Simulation summary

The (100) surface of Ru4Ir4Co (I4/mmm) (8.0 Å thick) was studied in vdW-DF-cx, where its electron work function equals 4.24 eV.

ordered MgTe0.75S0.25 (Cm) was studied in DFT-PBEsol, where its bulk modulus equals 39 GPa.